r2SCAN+rVV10 predicts that Ba6P2TeBr3 in C2/m, monoclinic has a states at Fermi level with spin-orbit coupling of 0.26 per eV per atom.
DFT-r2SCAN gives TaW2 in Cmcm, orthorhombic a permittivity at 633 nm (ε1) of -2.2 and a permittivity at 633 nm (ε2) of 24.
DFT-r2SCAN gives Zr3Pd2ZnAl3 in P-62m, hexagonal an energy of formation of -0.62 eV per atom.
DFT-r2SCAN predicts that Ti5Pt6Zn in Immm, orthorhombic has an elastic constant (C44) of 97.1 GPa, an elastic constant (C55) of 139 GPa and an elastic constant (C66) of 101 GPa.
DFT-r2SCAN gives La2Pt4SbAs3 in P-4m2, tetragonal an interband ε2 (3 eV) of 12 and an interband ε2 (5 eV) of 8.6.
DFT-r2SCAN gives Mg8SnBi2 in C2/m, monoclinic a states at the Fermi level of 0.38 per eV per atom.
DFT-r2SCAN predicts that Tb10Mn13C18 in I-43m, cubic has an electrons per atom (filled shells, Tb 5d) of 2.1, an electrons per atom (filled shells, Mn 3d) of 5.7, a band centre from the Fermi level (filled shells, Mn 3d) of -2.86 eV, an electrons per atom (filled shells, C 2p) of 3.3 and a band centre from the Fermi level (filled shells, C 2p) of -3.84 eV.
r2SCAN+rVV10 predicts that Rb3TaCl7 in P4/mbm has an energy of formation of -2.00 eV per atom.
DFT-r2SCAN predicts that Zr6O2N in Pnnm, orthorhombic has a mean Bader basin volume (Zr) of 18.2 Å³, a mean Bader basin volume (O) of 10.8 Å³ and a mean Bader basin volume (N) of 12.2 Å³.
DFT-r2SCAN gives Pd5GaSe in P4/mmm, tetragonal a unscreened plasma energy of free electrons of 3.33 eV, a plasmonic quality −ε1/ε2 at 633 nm of 0.45, a sunlight absorbed by an opaque piece of 38 %, a daylight through a 10 nm film of 23 %, a width of hyperbolic range of 0.00 eV and a mean interband ε2 from 800 to 2500 nm of 42.
r2SCAN+rVV10 gives InAl2SnSe6 in C2/c, monoclinic an electrons per atom (filled shells, In 5s) of 1.0, a band centre from the Fermi level (filled shells, In 5s) of -6.68 eV, an electrons per atom (filled shells, In 5p) of 1.6, an electrons per atom (filled shells, Al 3p) of 1.7, an electrons per atom (filled shells, Sn 5s) of 1.6 and a band centre from the Fermi level (filled shells, Sn 5s) of -6.68 eV.
DFT-r2SCAN gives Au6In3Al in P21/m a states at the Fermi level of 0.33 per eV per atom.
r2SCAN shifted to the HSE06 gap predicts that MgGa2SiAs4 in I-42m has a refractive index at 589 nm (across c) of 3.58 and a refractive index at 589 nm (along c) of 3.73.
DFT-r2SCAN gives SrHf(PO4)2 in C2/c, monoclinic a mean Bader charge (Sr) of 1.73 e, a mean Bader charge (Hf) of 2.83 e, a mean Bader charge (P) of 3.89 e and a mean Bader charge (O) of -1.54 e.
DFT-r2SCAN gives Zr2W4Al3C3 in C2/c, monoclinic (remark: metallic, and in good metals electrons carry most of the heat) a bulk over shear modulus of 1.65, a longitudinal sound speed of 6.03 km/s, a transverse sound speed of 3.49 km/s, a mean sound speed of 3.87 km/s, a Debye temperature of 477 K and a minimum lattice thermal conductivity of 1.2 W/(m K).
r2SCAN+rVV10 gives RuSe2Br6 in C2/m, monoclinic an electrons per atom (filled shells, Ru 4d) of 7.1, a band centre from the valence band top (filled shells, Ru 4d) of -1.70 eV, an electrons per atom (filled shells, Se 4p) of 3.7, an electrons per atom (filled shells, Br 4p) of 5.2 and a band centre from the valence band top (filled shells, Br 4p) of -2.84 eV.
DFT-r2SCAN gives ThNiIn in P-62m, hexagonal an electrons per atom (filled shells, Th 6d) of 2.9, a band centre from the Fermi level (filled shells, Th 6d) of -2.37 eV, an electrons per atom (filled shells, Th 5f) of 0.5, a band centre from the Fermi level (filled shells, Th 5f) of -1.45 eV, an electrons per atom (filled shells, Ni 3d) of 8.8 and a band centre from the Fermi level (filled shells, Ni 3d) of -2.00 eV.
r2SCAN+rVV10 shifted to the HSE06 gap gives C18H18FNO in P-1 an onset of direct absorption at 1 per μm of 4.15 eV, a computed onset above band gap of 0.05 eV, an onset of direct absorption at 10 per μm of 4.22 eV, a direct absorption at 589 nm of 0.00 per μm and an efficiency of an ideal solar cell 0.5 μm thick by direct absorption of 0.0 %.
DFT-HSE06 predicts that RbYTiS4 in P21/m has a computed least direct gap of 3.06 eV and a computed band gap with spin-orbit coupling of 3.04 eV.
r2SCAN shifted to the HSE06 gap gives LaHo3S6 in P21/m, monoclinic a refractive index at long wavelengths of 2.49, an electronic permittivity of 6.18, a refractive index at 589 nm of 2.65, a birefringence at long wavelengths of 0.023, a birefringence at 589 nm of 0.028 and an onset of direct absorption at 1 per μm of 2.57 eV.
DFT-HSE06 predicts that Ag5BiS4 in Immm, orthorhombic has a computed least direct gap of 1.40 eV, a computed band gap with spin-orbit coupling of 0.67 eV and a computed least direct gap with spin-orbit coupling of 1.11 eV.
DFT-r2SCAN predicts that La2PdAl in R3m, rhombohedral has a wavelength (dip in reflectance) of 520 nm and a reflectance (dip in reflectance) of 53 %.
r2SCAN+rVV10 gives NiS6F2 in C2/m a gap slope with pressure of -162 meV/GPa, a computed gap slope with log volume of 3.14 eV, a computed least direct gap slope with log volume of 2.91 eV and a hydrostatic bulk modulus of 19.4 GPa.
r2SCAN+rVV10 gives Ba2SrSb2 in P-3m1, trigonal a hole mass (in the ab plane) of 1.2 m_e and a hole mass (along c) of 0.17 m_e.